First-principles data

Task: estimate the r2SCAN+rVV10 result for the reaction Sn-O-H* + SiMe3(NMe2) → Sn-O-SiMe3* + HNMe2 (next cycle's ligand exchange; following O-H* + SnCl4 → O-SnCl3* + HCl and then O-SnCl3* + H2O → O-SnCl2(OH)* + HCl and then O-SnCl2(OH)* + H2O → O-SnCl(OH)2* + HCl and then O-SnCl(OH)2* + H2O → O-Sn(OH)3* + HCl; the grafted Sn is bonded to one O and one OH of the surface) on α-cristobalite SiO2(101) surface with 4.9 single silanol groups/nm² (simulation box cross-sectional area: 1.63 nm2) (remark: includes a rearrangement of the surface; other bonds change too; the reference surface relaxed to a lower form; the starting fragment isn't quite the equation's).
Answer: ZPE correction to the pre-reaction adsorption energy -0.07 eV